Computed values

Formula & Space group & System & Method & Remark & Result \\
\hline
Si & Fd-3m & interstitial Pd at the perfect 60° dislocation, Burgers vector 1/2⟨110⟩, line along ⟨110⟩, glide plane (111), core structure: glide set, with a 5/7 ring and its core atoms paired along the line, one defect per 15.4 Å of line & DFT-r2SCAN & this method missed its lab check & binding energy to the dislocation (positive = attractive) at a Fermi level 0.21 eV above the VBM 0.98 eV; binding energy to the dislocation (positive = attractive) at a Fermi level 0.34 eV above the VBM 0.98 eV \\
AlAs & F-43m, #216 & interstitial Cu at the Al core of the 90° Shockley partial, Burgers vector 1/6⟨112⟩, line along ⟨110⟩, glide plane (111), core structure: glide set, with the double-period reconstruction, one defect per 16.1 Å of line & dielectric-dependent r2SCAN hybrid on r2SCAN geometries & the same calculation in r2SCAN missed its lab check in Si; includes the potential of a charged line, which depends on the cell & segregation energy to the dislocation for charge state +1, sign chosen so that positive means attraction 1.02 eV \\
GaP & F-43m & S on P's site at the Ga core of the 30° Shockley partial, Burgers vector 1/6⟨112⟩, line along ⟨110⟩, glide plane (111), core structure: glide set, with its core atoms paired along the line, one defect per 15.4 Å of line & dielectric-dependent r2SCAN hybrid on r2SCAN geometries & the same calculation in r2SCAN missed its lab check in Si; includes the potential of a charged line, which depends on the cell & segregation energy to the dislocation for charge state +1, sign chosen so that positive means attraction 0.42 eV \\
SiC & F-43m, #216 & Si on C's site at the C core of the Lomer edge dislocation, Burgers vector 1/2⟨110⟩, line along ⟨110⟩, glide plane (001), core structure: 5/7 ring, one defect per 12.3 Å of line & dielectric-dependent r2SCAN hybrid on r2SCAN geometries & the same calculation in r2SCAN missed its lab check in Si; the crystal between the cell's cores is strongly sheared & segregation energy to the dislocation for charge state 0, sign chosen so that positive means attraction 2.23 eV \\
Zr & P6_3/mmc, #194 & interstitial B at the prismatic ⟨a⟩ edge dislocation, Burgers vector b = 1/3⟨11-20⟩, dislocation line ∥ [0001], glide plane (1-100), defect spacing along the line 10.2 Å & r2SCAN on PBEsol geometries & this method missed its lab check in other metals & defect–dislocation binding energy, positive for attraction 0.20 eV \\
GaN & P6_3mc, #186 & Y on Ga's site at the threading edge (a-type) dislocation, Burgers vector 1/3⟨11-20⟩, line along [0001], glide plane (1-100), core structure: 5/7 ring, one defect per 10.4 Å of line & HSE06 on r2SCAN geometries & the same calculation in r2SCAN missed its lab check in Si & segregation energy to the dislocation for charge state 0, sign chosen so that positive means attraction 1.82 eV \\
CdTe & F-43m, #216 & Na on Cd's site at the Cd core of the Frank partial of interstitial type, b = 1/3⟨111⟩, ξ = ⟨110⟩, SF plane (111), best core geometry from the search, supercell length 18.5 Å per defect along the line & DFT-r2SCAN & this method missed its lab check in Si; the core shifts or is rebuilt, so it depends on the defects' spacing; includes the potential of a charged line, which depends on the cell & binding energy of the defect to the dislocation, positive for attraction, Fermi level 65% of the way from VBM to CBM, charge state +1 at the core vs -1 in the bulk 1.19 eV; segregation energy to the dislocation for charge state -1, sign chosen so that positive means attraction 0.77 eV \\
GaAs & F-43m, #216 & Mn on Ga's site at the Ga core of the perfect 60° dislocation, Burgers vector 1/2⟨110⟩, line along ⟨110⟩, glide plane (111), core structure: glide set, with a 5/7 ring and a single period, one defect per 16.0 Å of line & DFT-r2SCAN & this method missed its lab check in Si & segregation energy to the dislocation for charge state 0, sign chosen so that positive means attraction 0.58 eV \\
Nb & Im-3m & Sc on Nb's site at the 1/2⟨111⟩ edge dislocation, Burgers vector 1/2⟨111⟩, line along ⟨112⟩, glide plane (110), one defect per 8.0 Å of line & RPBE on PBEsol geometries & the same calculation in r2SCAN missed its lab check in other metals & defect–dislocation binding energy, positive for attraction 0.62 eV \\
InP & F-43m & interstitial H at the P core of the perfect 60° dislocation, Burgers vector 1/2⟨110⟩, line along ⟨110⟩, glide plane (111), core structure: glide set, with a 5/7 ring and a single period, one defect per 16.7 Å of line & DFT-r2SCAN & this method missed its lab check in Si; includes the potential of a charged line, which depends on the cell & segregation energy to the dislocation for charge state +1, sign chosen so that positive means attraction 1.48 eV \\
Ge & Fd-3m, #227 & Hf on Ge's site at the Lomer edge dislocation, Burgers vector 1/2⟨110⟩, line along ⟨110⟩, glide plane (001), core structure: 5/7 ring, one defect per 16.1 Å of line & DFT-r2SCAN & this method missed its lab check in Si; may be much too strong, as the cell's other dislocations add to the shear; the clean dislocation would itself be charged; the crystal between the cell's cores is strongly sheared & segregation energy to the dislocation for charge state 0, sign chosen so that positive means attraction 1.27 eV \\
Pt & Fm-3m, #225 & Nb on Pt's site at the 1/2⟨110⟩ edge dislocation, b = 1/2⟨110⟩, ξ ∥ ⟨112⟩, (111) glide plane, defect repeated periodically every 9.6 Å along the line & DFT-PBEsol & the same calculation in r2SCAN missed its lab check in other metals & defect–dislocation binding energy, positive for attraction 0.08 eV \\
GaSb & F-43m & Mg on Ga's site at the Ga core of the 90° Shockley partial, Burgers vector 1/6⟨112⟩, line along ⟨110⟩, glide plane (111), core structure: glide set, with the double-period reconstruction, one defect per 17.3 Å of line & HSE06 on r2SCAN geometries & the same calculation in r2SCAN missed its lab check in Si; includes the potential of a charged line, which depends on the cell; an electronic state is unsure & segregation energy to the dislocation for charge state -1, sign chosen so that positive means attraction 0.20 eV \\